DFT results

HfO2(001) (monoclinic, hydroxylated, bridging OH at 7.6 nm⁻²), Zr atom (in C11H24N3Zr; bonded to 3 N and 2 C, and to 2 O of the surface) of reacted ZrCp(NMe2)3 (turned into C11H24N3Zr (with H from the slab, on Hf and O)), 0.95 nm⁻² coverage by r2SCAN on r2SCAN+rVV10 geometries (remark: other products may be lower) → Bader atomic charge q(Zr) in the electronic ground state 2.42 e, final-state Bader charge of Zr, including the core-hole charge 2.30 e, core-hole-induced increase in the adsorbate's Bader electron count (overestimates CT) 0.33